Simulation summary

When tetragonal KMoO(PO4)Cl (P4/nmm, no. 129) is calculated with r2SCAN+U, the theoretical density is 3.05 g/cc and the ΔE vs. competing phases is -5 meV/atom. When orthorhombic Ho3AlC3 (Pmma, no. 51) is calculated with r2SCAN+D4, the theoretical density is 7.64 g/cc, the ΔE vs. competing phases is -2 meV/atom and the density of states at the Fermi level is 0.28 per eV per atom. When triclinic AgZn16Si15O48 (P1, no. 1) is calculated with r2SCAN, the theoretical density is 4.39 g/cc, the ΔE vs. competing phases is 68 meV/atom and the cohesive energy is 5.22 eV per atom. We ran r2SCAN+rVV10 on rhombohedral PrInTe2 (R-3m, no. 166) and found that its theoretical density is 5.97 g/cc and its ΔE vs. competing phases is 48 meV/atom. When La3Zn2Ga9 (Immm) is calculated with r2SCAN, the theoretical density is 6.90 g/cc, the ΔE vs. competing phases is 61 meV/atom, the cohesive energy is 3.43 eV per atom and the density of states at the Fermi level is 0.31 per eV per atom. When hexagonal ZrPtAl (P-62m, no. 189) is calculated with r2SCAN+rVV10, the theoretical density is 9.85 g/cc, the ΔE vs. competing phases is -70 meV/atom, the cohesive energy is 6.41 eV per atom and the density of states at the Fermi level is 0.64 per eV per atom. We ran r2SCAN on Y2IrO6 (P21/c) and found that its theoretical density is 6.60 g/cc, its ΔE vs. competing phases is 38 meV/atom and its cohesive energy is 6.07 eV per atom. When Heusler Fe2VGa is calculated with r2SCAN, the theoretical density is 7.94 g/cc, the ΔE vs. competing phases is 18 meV/atom, the cohesive energy is 4.37 eV per atom and the density of states at the Fermi level is 0.35 per eV per atom. We ran r2SCAN+rVV10 on orthorhombic RbY2CuS4 (Cmcm, no. 63) and found that its theoretical density is 4.09 g/cc, its ΔE vs. competing phases is -24 meV/atom and its cohesive energy is 5.17 eV per atom. We ran r2SCAN+rVV10 on trigonal KPt2Se3 (P-3m1, no. 164) and found that its theoretical density is 7.33 g/cc, its ΔE vs. competing phases is 6 meV/atom and its cohesive energy is 4.25 eV per atom. When rhombohedral SrBiFeTiO6 (R3, no. 146) is calculated with r2SCAN+U+rVV10, the theoretical density is 6.74 g/cc and the ΔE vs. competing phases is 21 meV/atom. When Li3PaSe4 (P2/c) is calculated with r2SCAN, the theoretical density is 5.30 g/cc, the ΔE vs. competing phases is -46 meV/atom and the cohesive energy is 4.17 eV per atom.